{"compound": "monoclinic Bi2Sb2SeS3Te2", "space_group": "Pm, No. 6", "system": "free-standing 2D crystal, 2 layers", "method": "HSE06@PBE", "calculated VBM–CBM gap [eV]": 1.24}
{"compound": "monoclinic GeSi2N4", "space_group": "Pm, No. 6", "system": "Fe on the Si site (Fe_Si) (site 1 of 4), 1 in 8", "method": "PET-OMat-S (machine-learned potential)", "substitution energy [eV]": 4.87}
{"compound": "C14 Laves phase TiFe2", "method": "PBE", "remark": "doubtful: the average over energy may be far from the value at the Fermi level itself, and can even change the other way", "N(E) within ~0.4 eV of E_F [states/eV per atom]": 1.138}
{"compound": "hexagonal CoPd(11-20) slab", "space_group": "P-6m2, No. 187", "system": "6.6 Å film", "method": "MACE-MPA-0 (machine-learned potential)", "surface energy σ [J m⁻²]": 1.62}